First-principles data

BaAu (Pnma) by r²SCAN+rVV10 -> elongation of the equilibrium morphology 1.06, flatness of the minimum-surface-energy crystal shape 1.03, area fraction of the dominant facet family in the Wulff shape 26 %, mean specific surface energy of the Wulff polyhedron 0.642 J/m2, formation energy E_f of 5 nm NPs -0.591 eV/atom, sphericity of the Wulff shape 0.95
LiSnTe₂ (C2/c) by r²SCAN+rVV10 -> elongation of the equilibrium morphology 1.08, flatness of the minimum-surface-energy crystal shape 1.02, area fraction of the dominant facet family in the Wulff shape 31 %, mean specific surface energy of the Wulff polyhedron 0.393 J/m2, formation energy E_f of 5 nm NPs -0.481 eV/atom, sphericity of the Wulff shape 0.93
Sc₄O (Cmce) by r2SCAN (remark: with most of the surface rearranged) -> elongation of the equilibrium morphology 1.06, flatness of the minimum-surface-energy crystal shape 1.03, area fraction of the dominant facet family in the Wulff shape 31 %, mean specific surface energy of the Wulff polyhedron 1.295 J/m2, formation energy E_f of 5 nm NPs -1.068 eV/atom, sphericity of the Wulff shape 0.95
NbFeB (P-62m) by r2SCAN -> elongation of the equilibrium morphology 1, flatness of the minimum-surface-energy crystal shape 1.02, area fraction of the dominant facet family in the Wulff shape 42.4 %, mean specific surface energy of the Wulff polyhedron 3.18 J/m2, formation energy E_f of 5 nm NPs -0.231 eV/atom, sphericity of the Wulff shape 0.97
Zr₂NiGa₃ (Cm) by r2SCAN -> elongation of the equilibrium morphology 1.01, flatness of the minimum-surface-energy crystal shape 1.09, area fraction of the dominant facet family in the Wulff shape 25 %, mean specific surface energy of the Wulff polyhedron 1.681 J/m2, formation energy E_f of 5 nm NPs -0.433 eV/atom, sphericity of the Wulff shape 0.95
CaEuN2 (C2/m) by r²SCAN+rVV10 -> elongation of the equilibrium morphology 1.03, flatness of the minimum-surface-energy crystal shape 1.2, area fraction of the dominant facet family in the Wulff shape 54 %, mean specific surface energy of the Wulff polyhedron 0.909 J/m2, formation energy E_f of 5 nm NPs -0.904 eV/atom, sphericity of the Wulff shape 0.86
Pr₁₂Ni₆Ga (Im3̄) by r2SCAN -> elongation of the equilibrium morphology 1, flatness of the minimum-surface-energy crystal shape 1, mean specific surface energy of the Wulff polyhedron 0.95 J/m2, formation energy E_f of 5 nm NPs -0.034 eV/atom, sphericity of the Wulff shape 0.98, A({100})/A_total from the Wulff construction 10.5 %
TaMn₃ (P3m1) by r²SCAN+rVV10 -> elongation of the equilibrium morphology 1.05, flatness of the minimum-surface-energy crystal shape 1, area fraction of the dominant facet family in the Wulff shape 42 %, mean specific surface energy of the Wulff polyhedron 2.67 J/m2, formation energy E_f of 5 nm NPs 0.221 eV/atom, sphericity of the Wulff shape 0.97
beryllium diphosphide (BeP₂) (C2/c) by r²SCAN+rVV10 -> elongation of the equilibrium morphology 1.01, flatness of the minimum-surface-energy crystal shape 1.13, area fraction of the dominant facet family in the Wulff shape 42 %, mean specific surface energy of the Wulff polyhedron 1.14 J/m2, formation energy E_f of 5 nm NPs -0.253 eV/atom, sphericity of the Wulff shape 0.907
Mn₃Co₄Al (I4/mmm) by r²SCAN+rVV10 -> elongation of the equilibrium morphology 1, flatness of the minimum-surface-energy crystal shape 1.01, mean specific surface energy of the Wulff polyhedron 2.722 J/m2, formation energy E_f of 5 nm NPs -0.004 eV/atom, sphericity of the Wulff shape 0.97
La3Cu2In3 (C2/m) by r²SCAN+rVV10 -> elongation of the equilibrium morphology 1.09, flatness of the minimum-surface-energy crystal shape 1.13, area fraction of the dominant facet family in the Wulff shape 19 %, mean specific surface energy of the Wulff polyhedron 1.05 J/m2, formation energy E_f of 5 nm NPs -0.260 eV/atom, sphericity of the Wulff shape 0.94
MgSi₂O₅ (P1̄) by r²SCAN+rVV10 -> elongation of the equilibrium morphology 1.22, area fraction of the dominant facet family in the Wulff shape 25 %
YTiSbO₆ (P312) by r2SCAN -> elongation of the equilibrium morphology 1, flatness of the minimum-surface-energy crystal shape 1.15, mean specific surface energy of the Wulff polyhedron 1.12 J/m2, formation energy E_f of 5 nm NPs -2.730 eV/atom, sphericity of the Wulff shape 0.922
PbGa₂Te₄ (Cccm) by r²SCAN+rVV10 -> elongation of the equilibrium morphology 1.79, flatness of the minimum-surface-energy crystal shape 1.1, area fraction of the dominant facet family in the Wulff shape 30 %, mean specific surface energy of the Wulff polyhedron 0.34 J/m2, formation energy E_f of 5 nm NPs -0.310 eV/atom, sphericity of the Wulff shape 0.91
ordered HgSe₀.₇₅S₀.₂₅ (P4̄m2) by r²SCAN+rVV10 -> elongation of the equilibrium morphology 1, flatness of the minimum-surface-energy crystal shape 1.01, area fraction of the dominant facet family in the Wulff shape 46 %, mean specific surface energy of the Wulff polyhedron 0.27 J/m2, formation energy E_f of 5 nm NPs -0.154 eV/atom, sphericity of the Wulff shape 0.89
Ta₃In (P4/mmm) by r2SCAN -> elongation of the equilibrium morphology 1, flatness of the minimum-surface-energy crystal shape 1.16, area fraction of the dominant facet family in the Wulff shape 27 %, mean specific surface energy of the Wulff polyhedron 2.13 J/m2, formation energy E_f of 5 nm NPs 0.315 eV/atom, sphericity of the Wulff shape 0.94
SrGdBi (I4/mmm) by r²SCAN+rVV10 -> elongation of the equilibrium morphology 1, flatness of the minimum-surface-energy crystal shape 1.44, area fraction of the dominant facet family in the Wulff shape 48 %, mean specific surface energy of the Wulff polyhedron 0.65 J/m2, formation energy E_f of 5 nm NPs -0.719 eV/atom, sphericity of the Wulff shape 0.89
Ta₄BeAl (P4/mcc) by r2SCAN -> elongation of the equilibrium morphology 1.03, flatness of the minimum-surface-energy crystal shape 1, area fraction of the dominant facet family in the Wulff shape 36 %, mean specific surface energy of the Wulff polyhedron 2.88 J/m2, formation energy E_f of 5 nm NPs 0.107 eV/atom, sphericity of the Wulff shape 0.98
Sc₃SeS₂ (C2/m) by r²SCAN+rVV10 -> elongation of the equilibrium morphology 1, flatness of the minimum-surface-energy crystal shape 1, area fraction of the dominant facet family in the Wulff shape 67 %, mean specific surface energy of the Wulff polyhedron 0.78 J/m2, formation energy E_f of 5 nm NPs -1.917 eV/atom, sphericity of the Wulff shape 0.81
TiVC2 (R-3m) by r2SCAN -> elongation of the equilibrium morphology 1, flatness of the minimum-surface-energy crystal shape 1, area fraction of the dominant facet family in the Wulff shape 100 %, mean specific surface energy of the Wulff polyhedron 1.52 J/m2, formation energy E_f of 5 nm NPs -0.635 eV/atom, sphericity of the Wulff shape 0.81
CsCl-type TiRu by r2SCAN -> elongation of the equilibrium morphology 1, flatness of the minimum-surface-energy crystal shape 1, area fraction of the dominant facet family in the Wulff shape 46 %, mean specific surface energy of the Wulff polyhedron 2.92 J/m2, formation energy E_f of 5 nm NPs -0.515 eV/atom, sphericity of the Wulff shape 0.97
EuBe₂N₂ (I4/mcm) by r²SCAN+rVV10 -> elongation of the equilibrium morphology 1, flatness of the minimum-surface-energy crystal shape 1.58, area fraction of the dominant facet family in the Wulff shape 29 %, mean specific surface energy of the Wulff polyhedron 1.489 J/m2, formation energy E_f of 5 nm NPs -1.160 eV/atom, sphericity of the Wulff shape 0.93
Sb₅Se (Imm2) by r²SCAN+rVV10 -> elongation of the equilibrium morphology 1.02, flatness of the minimum-surface-energy crystal shape 1.02, area fraction of the dominant facet family in the Wulff shape 19 %, mean specific surface energy of the Wulff polyhedron 0.37 J/m2, formation energy E_f of 5 nm NPs 0.099 eV/atom, sphericity of the Wulff shape 0.96
Ir₂ZnB₂ (I4/mmm) by r2SCAN -> elongation of the equilibrium morphology 1, flatness of the minimum-surface-energy crystal shape 1.071, area fraction of the dominant facet family in the Wulff shape 95 %, mean specific surface energy of the Wulff polyhedron 1.75 J/m2, formation energy E_f of 5 nm NPs -0.184 eV/atom, sphericity of the Wulff shape 0.86